Calculated properties

1. a free-standing (101) film of 5 cation layers cut from tetragonal (P42/nmc) Hf0.5Zr0.5O2, indexed on a 3.6 × 3.6 × 5.2 Å cell, Hf and Zr in alternate planes, with 5 H2O taken up on each face per 45 Å² cell: r²SCAN+rVV10 (remark: not checked against measurements; some molecules are loosely bound and turn easily; sensitive to the arrangement of H) magnitude of the vacuum potential step across the slab 0.89 eV, ionization energy shift with respect to the bare film (referenced to the bulk band edge, average of both faces) -1.82 eV
2. m-HfO₂ (1̄01) slab in vacuum (P21/c, 8 cation layers), each surface carrying 3 added NH₃ per 35 Å²: r²SCAN on r²SCAN+rVV10 geometries (remark: not checked against measurements; some molecules are loosely bound and turn easily; sensitive to the arrangement of H) magnitude of the vacuum potential step across the slab 0.52 eV
3. free-standing (100) slab of polar orthorhombic (Pca21) ZrO₂ with 6 cation layers, polar axis along c, 1 H₂O adsorbed on each surface per 26 Å² cell: LDA on r²SCAN+rVV10 geometries (remark: not checked against measurements; sensitive to the arrangement of H) magnitude of the vacuum potential step across the slab 0.00 eV